Computed values

Within r2SCAN+rVV10, Ba₃AuN [P2₁/m] is found to have a ħω_p of 1.47 eV, a root-mean-square Fermi velocity of 2.54 ×10⁵ m/s, a ρ_0λ product of 62.0 ×10⁻¹⁶ Ω m², a minimum plasma energy ħω_p of 1.11 eV, a largest principal plasma frequency of 1.73 eV and a resistivity–mean free path product along the best axis of 46.9 ×10⁻¹⁶ Ω m².